Computed values

Rb2HgPdBr6 in I4/mmm, #139; r2SCAN+rVV10; basal-plane hole effective mass: 1.8 mₑ; effective hole mass along the crystallographic c axis: 0.20 mₑ
Ni9Sb2As in P4/mmm; r2SCAN meta-GGA; slope of ln(magnetic moment) vs. ln(volume): 21.7; incompressibility K: 187 GPa
Y3P2Se in Immm, #71; r2SCAN meta-GGA; DOS(EF): 0.25 per eV per atom
Ba2RhPtIn4 in Amm2; r2SCAN meta-GGA; cell volume per atom: 26.6 Å³/atom
Sc6AuAl3 in P21/m, #11; r2SCAN meta-GGA; D(EF) with spin-orbit interaction: 0.67 per eV per atom
PbGaCl3 in C2/m, #12; r2SCAN shifted to the HSE06 gap with spin–orbit coupling; long-wavelength refractive index: 2.11; clamped-ion dielectric permittivity ε(∞): 4.47; n(589 nm): 2.22; optical anisotropy Δn in the long-wavelength limit: 0.039; birefringence Δn at 589 nm: 0.057; constringence: 14
BaU2N4 in Fd-3m; HSE06 hybrid DFT; calculated direct band gap: 2.32 eV
Mg4Au3As in R-3m, #166; r2SCAN meta-GGA; modulus of elasticity in shear: 21.0 GPa; E-modulus: 57.0 GPa; transverse contraction ratio: 0.36; density: 8.75 g cm⁻³; incompressibility K: 60.1 GPa; A^U: 1.1
Sr2Fe3O3S2 in Pbam, #55; r2SCAN meta-GGA; Pugh's ratio B/G: 2.09; longitudinal sound velocity vL: 5.48 km s⁻¹; transverse acoustic velocity: 2.96 km s⁻¹; mean sound speed: 3.31 km s⁻¹; Debye temperature (ΘD): 400 K; κ_min: 1.0 W/m-K
Sr2Mg6Zn in C2/m, #12; r2SCAN meta-GGA; C_abs/V of a small sphere in water (400–700 nm): 21 μm²/μm³; C_abs/V of a small sphere in water (700–1350 nm): 3.2 μm²/μm³
Ca8AuGa2 in C2/m; r2SCAN meta-GGA (remark: metallic, and in good metals electrons carry most of the heat); Pugh's ratio B/G: 1.65; longitudinal sound velocity vL: 3.98 km s⁻¹; transverse acoustic velocity: 2.31 km s⁻¹; mean sound speed: 2.56 km s⁻¹; Debye temperature (ΘD): 244 K; κ_min: 0.49 W/m-K
Sc2ZnAl2 in P4/mbm, #127; r2SCAN meta-GGA; energy width ΔE of the hyperbolic window: 0.00 eV; ⟨ε2^inter⟩ (800–2500 nm): 34
Ba2SnBi2 in Immm, #71; r2SCAN+rVV10; modulus of elasticity in shear: 18.9 GPa; E-modulus: 48.3 GPa; transverse contraction ratio: 0.28; density: 7.16 g cm⁻³; incompressibility K: 36.3 GPa; A^U: 0.96
Cs2PaBr5Cl in I4mm; r2SCAN+rVV10; EFG Vzz (Cs): 0.92 ×10²¹ V/m²; quadrupole asymmetry parameter for cesium: 0.09; magnitude of CQ(Cs): 0.076 MHz; max. NQR freq. (Cs): 0.016 MHz; EFG Vzz (Cl): 0.93 ×10²¹ V/m²; quadrupole asymmetry parameter for chlorine: 0.00
Fe7GaN2 in Fm-3m, #225; r2SCAN meta-GGA; bulk elastic modulus: 197 GPa
La4O3Br4 in Pmm2, #25; r2SCAN meta-GGA; electron effective mass along the a axis: 1.1 mₑ; me*[010]: 1.9 mₑ; electron effective mass along c: 2.0 mₑ
Sr3ScBi3 in C2/m, #12; HSE06 hybrid DFT; calculated energy gap: 1.08 eV
HfZr2NiIr2Ga3 in Amm2, #38; r2SCAN meta-GGA (remark: metallic, and in good metals electrons carry most of the heat); Pugh's ratio B/G: 2.47; longitudinal sound velocity vL: 4.82 km s⁻¹; transverse acoustic velocity: 2.47 km s⁻¹; mean sound speed: 2.77 km s⁻¹; Debye temperature (ΘD): 324 K; κ_min: 0.84 W/m-K
AgRuF7 in P21/c, #14; r2SCAN+rVV10; mean Bader charge on silver atoms: 1.34 e; mean Bader charge on ruthenium atoms: 2.53 e; mean Bader charge on fluorine atoms: -0.55 e
CaIr2Zn3 in Cmcm, #63; r2SCAN meta-GGA; DOS(EF): 0.41 per eV per atom
SrMgAl2 in Cmcm, #63; r2SCAN meta-GGA; λ at the reflectance dip: 510 nm; minimum reflectance of the dip: 59 %
C9H10NO12Pr in P-1, #2; r2SCAN+rVV10; elastic stiffness constant C44: 13.9 GPa; elastic stiffness constant C55: 31.9 GPa; elastic stiffness constant C66: 14.8 GPa; elastic stiffness constant C14: 1.0 GPa; elastic stiffness constant C15: -7.6 GPa; elastic stiffness constant C16: -1.4 GPa
MgBeS2 in I-42d, #122; r2SCAN meta-GGA; modulus of elasticity in shear: 36.0 GPa; E-modulus: 93.2 GPa; transverse contraction ratio: 0.30; density: 2.23 g cm⁻³; incompressibility K: 75.3 GPa; A^U: 0.93
NaTl2TiF6 in I4/mmm, #139; r2SCAN+U; basal-plane hole effective mass: 14 mₑ